Calculated properties

crystal & symmetry & case & functional & result \\
\hline
Sc₂Se & I4/mmm & on the lattice of Sc2Te & HSE06 & N(E) within ~0.2 eV of E_F 0.716 states/eV per atom \\
Na₂NiO₂ & P-3m1 & - & EV93 & net magnetic moment μ 0.3 μB/atom \\
BaSi₄O₉ & C2 & - & evGW@r2SCAN & calculated E_gap 7.8 eV \\
PbRuTeO₆ & P312 & +2% biaxial strain in the (0001) plane & SOGGA & average volume per atom 14 Å³/atom \\